When the (010) facet of monoclinic AgCaGe₂ in P2₁/m, monoclinic (film thickness 4.2 Å) is calculated with PET-OMat-S (machine-learned potential), the γ_surf is 0.67 J/m2.

When the (010) facet of monoclinic Sn₂SrZn₂ in P2₁/m, monoclinic (film thickness 9.0 Å) is calculated with DFT-r2SCAN, the γ_surf is 0.64 J/m2.

When the (11-20) facet of hexagonal NbNiP₂ in P6₃/mmc, hexagonal (film thickness 8.4 Å) is calculated with DFT-r2SCAN, the nearest-neighbor distance averaged over all atoms is 2.281 Å, the film thickness (nucleus to nucleus) is 6.814 Å and the minimum nearest-neighbour distance is 2.166 Å.

When a neutral Y vacancy (VY) (next to 1 Ag, 12 Ni and 3 Y) in monoclinic AgNi₈Y₃ in Cm, monoclinic (36-atom simulation cell, with respect to the elemental phases) is calculated with BEEF-vdW (remark: doubtful: it includes the strain energy of another functional's geometry), the E_form is 1.97 eV.

When hexagonal Cu₂InMg in P6₃/mmc, hexagonal is calculated with DFT-PBEsol, the bulk modulus K is 90 GPa.

We ran r²SCAN+D3(BJ) on orthorhombic yttrium orthoaluminate in Pnma, orthorhombic and found that its calculated widest band gap in the vicinity of the Fermi level is 6.274 eV and its calculated HOMO-LUMO energy gap ΔEHL is 6.274 eV.

When LaRhPdGa2 in P4/nmm is calculated with DFT-r2SCAN, the atomic volume is 19.2 Å3/atom.

We ran r²SCAN+rVV10 on a 2D slab of monoclinic GeS₂Se₂Sn in P2₁/m, monoclinic (2-layer slab) and found that its calculated lowest direct band-gap energy E_dir is 0.716 eV.

We ran DFT-PBEsol on the (100) facet of orthorhombic Al₂GaPSb₂ in Imm2, orthorhombic (film thickness 10.5 Å) and found that its CBM depth below vacuum is 4.41 eV.

We ran DFT (LDA) on a 2D slab of monoclinic IrPt₂S₆ in C2/m, monoclinic (2-layer slab) and found that its electron work function is 6.16 eV.

We ran rev-vdW-DF2 on the (001) facet of monoclinic BrHIn in C2/m, monoclinic (film thickness 4.5 Å) and found that its γ_surf is 0.14 J/m2.

We ran r²SCAN+rVV10 on monoclinic Ge₂SbSe₂Te in Pm, monoclinic and found that its ΔEf is -0.08 eV atom⁻¹.

We ran DFT-r2SCAN on a Zr-for-Y substitution (ZrY) (site 1 of 3) in tetragonal AgY₅ in P4/mmm, tetragonal (1 out of 20) and found that its substitution energy E_sub is 0.25 eV.

When triclinic GeKTe₃ in P-1, triclinic is calculated with r²SCAN+rVV10, the atomic volume is 35.5 Å3/atom.

When the (10-10) facet of hexagonal La₃Mg₃PdPt₂ in P-62m, hexagonal (film thickness 19.8 Å) is calculated with HSEsol, the electron work function is 2.73 eV.

When the (101) surface of ReCr2O6 in P42/mnm (8.0 Å film) is calculated with HISS, the IP is 6.13 eV.